* Er2RhIr (P4/mmm): r²SCAN (remark: 4f moments left out) magnetization M 0.00 Bohr magnetons per atom
* potassium titanium chloride (KTi3Cl6) (P-31m): r2SCANh magnetization M 0.00 Bohr magnetons per atom
* triclinic Rb$_{3}$NiO$_{2}$(TeO$_{3}$) (#2): r²SCAN magnetization M 0.10 Bohr magnetons per atom
* hexagonal CeRe$_{3}$B$_{2}$ (#191): r²SCAN magnetization M 0.00 Bohr magnetons per atom
* cubic In$_{2}$ZrBr$_{6}$ (#225): r2SCAN+rVV10 magnetization M 0.00 Bohr magnetons per atom
* hexagonal PaUTi (#187): r²SCAN magnetization M 0.00 Bohr magnetons per atom
* ZnMnFeO4 (C2/c): r2SCAN+U (remark: the magnetic order is undecided) magnetization M 0.14 Bohr magnetons per atom
* tetragonal Gd$_{2}$YbTlN (#123): r²SCAN magnetization M 0.00 Bohr magnetons per atom
* triclinic BaPbLaFeO$_{6}$ (#2): r2SCAN+U magnetization M 0.00 Bohr magnetons per atom
* orthorhombic Li$_{5}$NI$_{2}$ (#71): r2SCAN+rVV10 magnetization M 0.00 Bohr magnetons per atom
* trigonal Ta$_{4}$Ga$_{3}$C$_{3}$ (#164): r²SCAN magnetization M 0.00 Bohr magnetons per atom
* orthorhombic NbI$_{2}$Cl$_{2}$ (#71): r2SCAN+rVV10 magnetization M 0.00 Bohr magnetons per atom